Computed values

| crystal | space group | system | method | remark | result |
|---|---|---|---|---|---|
| cubic Au-Ti-Al compound Au2TiAl | Fm-3m, #225 | monocrystalline with (001) top facet, current flow along [110], zero surface specularity | RPBE + a Boltzmann size-effect model | not checked against measurements; its bulk resistivity comes from a calculation that missed its lab check; the lattice has imaginary phonons at 295 K in one or more functionals | square-wire resistivity at 295 K and 5 nm linewidth 77.4 uOhm cm; square-wire resistivity at 295 K and 10 nm linewidth 63.4 uOhm cm; square-wire resistivity at 295 K and 20 nm linewidth 57.1 uOhm cm |
| CoSi2(111) slab with one Ta atom substituted at the Co site 0.7 Å below its Si-terminated surface | - | - | r2SCAN+rVV10 on rescaled rev-vdW-DF2 geometries | the same calculation in rev-vdW-DF2 missed its lab check on pure metals; the thin clean slab is slightly more stable with its upper planes slid | formation energy of substitutional Ta on the Co site, referenced to solid Ta and ferromagnetic solid Co 1.53 eV; impurity segregation energy, E(this site) − E(same site type 3.8 Å deep) -0.65 eV |
| diamond (C) | - | substitutional oxygen impurity, charge -1, spin 1/2, about Cs symmetry, nucleus: C with 3 C at 1.46 to 1.48 Å, 2.94 Å from the atom with the most spin | HSE06 | - | ¹³C Fermi contact term a 74.0 MHz; ¹³C anisotropic hyperfine parameter b (A∥ = a + 2b) 22.9 MHz; Voronoi spin population of the atom 0.190 electrons; atomic s spin population ρs (PAW sphere) 0.014 electrons; site-projected net spin of p character (PAW sphere) 0.123 electrons |
| (2×1)-reconstructed Si0.5Ge0.5(100) surface with each dimer atom terminated by one hydrogen atom | - | etch step (*Ge)(*Si)SiF2 + HF(g) → (*Ge)SiF3 + *SiH (HF breaking the Si-Si back bond; once the site has reacted with 1 HF), at the Si that starts bonded to F at 1.60, F at 1.61, Si at 2.35 and Ge at 2.39 Å, whose 2.35 Å bond breaks, 1.22 nm² cell | HSE06-D3(BJ)//r2SCAN+rVV10 with a CCSD(T) cluster correction | r2SCAN+rVV10 missed its lab check on barriers; one random arrangement of the alloy | E(TS) − E(adsorbed reactants) 1.87 eV; transition state energy ETS referenced to the free reactants 1.64 eV; activation energy of the reverse reaction 2.93 eV |
| the asymmetric 25.3° tilt grain boundary about [0001], (1 -1 0 0)/(7 -4 -3 0) in hcp Ru | - | - | PBEsol + Landauer transport | the same calculation in r2SCAN missed its lab check | resistance–area product (RA) 0.838 fΩ m²; mean reflection coefficient for electrons arriving from the (1 -1 0 0) grain 53.2 %; mean reflection coefficient for electrons arriving from the (7 -4 -3 0) grain 55.8 %; Landauer conductance per unit area 0.6505 ×10¹⁵ S/m² |
| adsorbed CH2OH on Al/Rh-terminated RhAl(110) | - | - | rev-vdW-DF2 | - | d_min(C–Rh), adsorbate C to surface Rh 2.13 Å; d_min(O–Al), adsorbate O to surface Al 1.96 Å; r(C–H) within the adsorbate 1.10 Å; r(C–O) within the adsorbate 1.51 Å; r(O–H) within the adsorbate 0.98 Å |
| 3C-SiC | - | substitutional germanium on the carbon site | r2SCAN with HSE06 band edges | - | 0–0 transition energy for electron capture starting from charge state +1 1.57 eV; reorganisation energy λ for electron capture by a centre of charge +1 0.29 eV; ⟨ħω⟩ (e⁻ capture, initial q = +1) 85 meV; lower limit of the Huang-Rhys parameter for electron capture at q = +1 3.4; classical electron capture barrier ΔEb (initial charge +1) 1.39 eV; 300 K emission peak width (FWHM) for capture of a CBM electron by the +1 charge state 0.39 eV |
| Ge substituting for one Mo atom at a depth of 2.1 Å in Mo(110) | - | - | rev-vdW-DF2 | this method missed its lab check on pure metals; run without spin, though it may be magnetic | substitutional energy of Ge at the Mo site (μ_Ge and μ_Mo from the pure solids) 0.23 eV; impurity segregation energy, E(this site) − E(same site type 4.4 Å deep) 0.17 eV |
| reaction Rh(C2H4)2(acac)(g) + 3 Zn(C2H5)2(g) → Rh(s) + 3 Zn(g) + 19/2 C2H4(g) + 2 CO(g) + 7/2 H2(g) | - | acac: acetylacetonate | r2SCAN+rVV10//rev-vdW-DF2 | this method missed its lab check, putting depositions too far uphill | ZPE-uncorrected reaction energy (electronic energies only) 12.21 eV; thermodynamic driving force as ΔG of reaction at 200 °C, each gas at 1 bar 1.86 eV; thermodynamic driving force as ΔG of reaction at 300 °C, each gas at 1 bar -0.02 eV; thermodynamic driving force as ΔG of reaction at 400 °C, each gas at 1 bar -1.89 eV |
| thermal ALD of RuSi on Ru/Si-terminated CsCl-type RuSi(110) from RuCp2, then SiCl4, then H2 | - | doses: 10 Pa for 2 s then 100 Pa for 10 s then 100 Pa for 10 s, with 5 s purges | a mean-field microkinetic model on optB88-vdW//rev-vdW-DF2 (worse than guessing on published processes) | this model missed its lab check; growth from the precursor alone may be false; the model has no sink for the precursor's carbon, so any that stays limits growth; self-limited growth, off the film's composition, with solid SiC favoured | net growth per cycle of ruthenium at a deposition temperature of 300 °C 0.96 atoms/nm²; net growth per cycle of silicon at a deposition temperature of 300 °C 1.4 atoms/nm² |
| the gas-phase reaction Al(CH3)3 → Al(CH3)2 + CH3 | - | - | r2SCAN+rVV10//PBE0-D3(BJ) | not checked against measurements | ΔH_298K of reaction 320.5 kJ mol⁻¹ |
| the gas-phase dissociative electron attachment e⁻ + Zr(NMe2)2(OH) → Zr(NMe2)2⁻ + OH | - | - | B2GP-PLYP-D3(BJ)//ωB97X-D3(BJ) | not checked against measurements; spin-contaminated | thermodynamic threshold (T = 0 K) 5.35 eV |
| gas-phase dissociation SnMe2F → SnMeF + CH3 | - | - | CCSD(T)//ωB97X-D3(BJ) | not checked against measurements | BDE(0 K) 1.27 eV |
| Mo-adatom-covered hexagonal MoSi2(10-11) (Si-terminated) | - | supercell area of 1.07 nm² | r2SCAN+rVV10//rev-vdW-DF2 | not checked against measurements; lies above a mixture of thinner and denser layers in rev-vdW-DF2 | average formation energy per adsorbate with respect to solid Mo, 16.9 adsorbates/nm² 0.68 eV; average formation energy per adsorbate with respect to solid Mo, 17.8 adsorbates/nm² 0.68 eV |
| reaction Ir(MeCp)(cod)(g) + 14 (CH3)2NNH2(g) → Ir(s) + 14 CH3NCH2(g) + 14 HCN(g) + 47/2 H2(g) | - | cod: 1,5-cyclooctadiene | ωB97M-V with measured sublimation enthalpies | this method missed its lab check | ΔrH(298 K) 19.81 eV |
| a-InGaZnO4 obtained at a quenching rate of 3 K ps⁻¹ | - | Ga atom (neighbours O at 1.82, 1.86 and 1.86 Å; nearest metal Zn at 2.96 Å; 2.03 Å from the defect) with the most spin in its sphere at an O vacancy holding one H (charge 0; as H on metal; the missing O was bonded to 1 In, 1 Ga and 1 Zn; nearest metals Ga at 2.0 Å, In at 2.0 Å, Zn at 2.1 Å, Zn at 2.8 Å and Ga at 3.0 Å) | HSE06 on r2SCAN geometries | not checked against measurements; a learned potential made the glass; it may ionize in a larger cell; this method's Ga and In couplings were 30 to 70% too small in two measured radicals; the isotropic part lacks core polarization; this form is never the stable one in HSE06 | a_iso for ⁶⁹Ga 1561 MHz; ⁶⁹Ga hyperfine tensor eigenvalue closest to zero 1505 MHz; principal ⁶⁹Ga HFCC (middle in magnitude) 1509 MHz; ⁶⁹Ga hyperfine principal value (largest in magnitude) 1668 MHz |